Simulation summary

When a Ba atom occupying a Hf lattice site next to a Mg atom occupying a Hf lattice site in monoclinic hafnium oxide is calculated with PBE0 (remark: the host may rearrange around Ba_Hf–Mg_Hf(-2); the host may rearrange around Ba_Hf(0)), the association energy for Ba<sub>Hf</sub><sup>0</sup> + Mg<sub>Hf</sub><sup>2-</sup> → (Ba<sub>Hf</sub>-Mg<sub>Hf</sub>)<sup>2-</sup> (positive if bound) is 1.85 eV.

We ran HSE on a Cl atom occupying an O lattice site next to a Ta atom occupying a Zr lattice site in baddeleyite (zirconia) (remark: the host may rearrange around Cl_O(+3)) and found that its association energy for Cl<sub>O</sub><sup>3+</sup> + Ta<sub>Zr</sub><sup>+</sup> → (Cl<sub>O</sub>-Ta<sub>Zr</sub>)<sup>4+</sup> (positive if bound) is -0.54 eV.